First-principles data

| formula | system | theory | remark | E_seg (vs. film center, < 0 favorable) [eV per Sc] |
|---|---|---|---|---|
| a free-standing (10-10) film of 6 cation layers cut from wurtzite (P63mc) AlN | 3×2 cell, bare, doped with 1 Sc for Al per 92 Å² cell, dopants in the second cation layer | r²SCAN on r²SCAN+rVV10 geometries | the same calculation in r2SCAN+rVV10 missed its lab check | -0.143 |
| substrate-free Hf0.5Zr0.5O2 film 6 cation layers thick, cut parallel to the (101) plane of the tetragonal P42/nmc crystal | indexed with a 3.6 × 3.6 × 5.2 Å unit cell, Hf and Zr alternating plane by plane, unpassivated faces, 2 Sc at Hf sites plus 1 vacant O site per 45 Å² cell, dopants in the outermost cation layer | LDA on r²SCAN+rVV10 geometries | the same calculation in r2SCAN+rVV10 missed its lab check; the doped film is only metastable; the doped film is only metastable with the dopants in the middle; includes a rearrangement of a face with the dopants in the middle | -0.493 |